{"compound": "Eu4SeSTe2", "space_group": "P4/mmm", "system": "(1+1) SL", "method": "LDA (VWN)", "net magnetic moment [μB per atom]": 3.48}